First-principles data

TaTiSi2 (Cmmm) | r²SCAN | density ρ: 7.814 g cm⁻³ | average nearest-neighbor distance ⟨dNN⟩: 2.571 angstrom | a-axis lattice constant: 3.561 angstrom | b-axis lattice constant: 4.530 angstrom | length of lattice vector c: 7.508 angstrom | average Ta-site bond length (12 nearest neighbors): 2.824 angstrom
GeSSe (C2/m) | PBE+D3(BJ) | density ρ: 4.882 g cm⁻³ | average nearest-neighbor distance ⟨dNN⟩: 2.454 angstrom | a-axis lattice constant: 13.17 angstrom | b-axis lattice constant: 3.520 angstrom | length of lattice vector c: 6.069 angstrom | β (conventional cell): 117.4 °; vs expt.: GeSSe (α): density 4 g/cm³